Al diffusion along the Σ5 (310)[001] symmetric tilt grain boundary in bcc Mo by DFT-r2SCAN (remark: this method missed its lab check) -> relative energy of substitutional Al, referenced to the most stable Al state there 0.00 eV, energy of the Al interstitial/interstitialcy relative to the lowest-energy Al configuration there 1.68 eV
Al diffusion along the coincidence interface of Cu(111) with bcc Ta(110), matched at 14:10 surface cells, rotated by 10.2°, Ta strained by 3.1% and -2.7% by RPBE (remark: the same calculation in r2SCAN missed its lab check; an idealized interface) -> relative energy of substitutional Al, referenced to the most stable Al state there 0.00 eV, energy of the Al–vacancy pair on the Cu lattice sites above the Al ground-state configuration there 0.53 eV
Al diffusion along the coincidence interface of Ir(111) with Si-terminated 3C-SiC(111), matched at 4:3 surface cells, rotated by 30°, SiC strained by 1.9% and 1.9% by DFT-r2SCAN (remark: this method missed its lab check; an idealized interface) -> relative energy of substitutional Al, referenced to the most stable Al state there 0.00 eV, energy of the Al–vacancy pair on the Ir lattice sites above the Al ground-state configuration there 1.21 eV